First-principles data

| compound | space group | theory | volume [Å³/atom] |
|---|---|---|---|
| AsBr2Cl4Cs2Na | I4/mmm | WC | 29.6 |